First-principles data

We ran rev-vdW-DF2 on a SiH3CH3 surface species on ScSi(010) with Sc and Si in the topmost layer (axis lengths c < a < b) (remark: this method missed its lab check on binding energies) and found that its harmonic ΔG_ads at 200 °C, 10 Pa is 0.03 eV, its harmonic ΔG_ads at 300 °C, 10 Pa is 0.27 eV and its harmonic ΔG_ads at 400 °C, 10 Pa is 0.50 eV.

We ran DFT-r2SCAN on an O atom (bonded to 1 In, 2 Ga and 1 Zn; to 1 In and 2 Ga without the defect; 3.83 Å from the defect) at an O vacancy (charge +2; the missing O was bonded to 1 In, 1 Ga and 1 Zn; nearest metals In at 2.4 Å, Zn at 2.4 Å, Ga at 3.2 Å, Ga at 3.3 Å and In at 3.4 Å) in a-InGaZnO (In:Ga:Zn = 1:3:2) (remark: not checked against measurements; a learned potential made the glass; includes a lasting rearrangement of the glass; without the cell's charged background, about 0.2 eV higher per unit of positive charge; with the core hole its sign may differ) and found that its initial-state O 1s core-level binding energy shift relative to the O average in the defect-free film is 0.28 eV and its initial-state oxygen 1s core-electron binding energy minus that of the same atom without the defect is 0.61 eV.

We ran DFT-r2SCAN on an ordered alloy with arsenic at a site fraction x = 1/8 on the silicon sublattice of Si (space group Fd-3m, cubic) (neutral Si7As cell of symmetry P-43m, in tension along [111], other stresses relaxed) and found that its strain energy at 15% tensile strain is 151.5 meV atom⁻¹, its strain energy at 17.5% tensile strain is 194.4 meV atom⁻¹, its strain energy at 20% tensile strain is 238.7 meV atom⁻¹, its strain energy at 22.5% tensile strain is 283.5 meV atom⁻¹ and its strain energy at 25% tensile strain is 327.7 meV atom⁻¹.

We ran harmonic transition-state theory on rev-vdW-DF2 on the dissociation of adsorbed MoO(NH) into adsorbed MoON and H on Mo/N-terminated β-Mo2N(001) (remark: this method missed its lab check on barriers) and found that its log10 of the forward rate constant in s⁻¹ at 200 °C is -2.4, its log10 of the forward rate constant in s⁻¹ at 300 °C is 0.3, its log10 of the forward rate constant in s⁻¹ at 400 °C is 2.2 and its common logarithm of the rate constant of the back reaction in s⁻¹ per site, at 300 °C and unit coverages is 3.9.

We ran LAK ΔSCF on r2SCAN geometries on an In atom (with a share of the trapped electrons; neighbours O at 2.09, 2.17, 2.31, 2.42 and 2.45 Å; nearest metal In at 3.03 Å; 1.65 Å from the defect) at an O vacancy (charge 0; the missing O was bonded to 2 In and 1 Ga; nearest metals In at 1.5 Å, In at 1.6 Å, Ga at 2.9 Å, Ga at 3.1 Å and In at 3.4 Å) in amorphous In-Ga-Zn oxide (In:Ga:Zn = 3:1:2) (remark: not checked against measurements; a learned potential made the glass; it may ionize in a larger cell; includes a lasting rearrangement of the glass) and found that its In 3d core-level shift (CLS) from the mean In binding energy in the pristine film is -0.33 eV.

When a shorted capacitor of wurtzite Al0.67Sc0.33N (0001) between Pt(111) electrodes (8 cation planes thick, ordered alloy with zigzag chains of the rarer cation, fcc Pt strained to fit the film, abrupt single-domain model, with 1/3 N removed for each outermost cation at its top interface, polarized away from the top interface) is calculated with PBEsol on r2SCAN+rVV10 geometries (remark: not checked against measurements), the out-of-plane electric field in the film (negative when opposite to the polarization) is 3.1 MV/cm.

When the etch step (*N)SiF3 + PF5(g) → *N(PF4) + SiF4(g) (PF5 breaking the last Si-N back bond; once the site has reacted with 2 HF; the site also has a dative bond) on β-Si3N4(0001) with 6.0 NH2 and 6.0 NH per nm² (1.50 nm² cell) is calculated with RPBE//r2SCAN+rVV10 (remark: not checked against measurements; other bonds change too; the reference surface relaxed to a lower form), the overall reaction energy, separated reactants to separated products is 0.14 eV.

We ran DFT-PBEsol on one Ir adatom on Ir(111) with substitutional Ni at x = 0.25 in the first atomic layer (remark: the added element's arrangement is assumed) and found that its shortest distance to an Ir atom at the most stable adsorption site is 2.42 angstrom, its elevation above the unadsorbed surface's outermost atom at the energetically lowest site is 1.76 angstrom, its Bader charge in the ground-state adsorption site is -0.10 e and its magnitude of the adatom's Hirshfeld magnetic moment (spin only) at the lowest-energy site is 0.00 Bohr magnetons.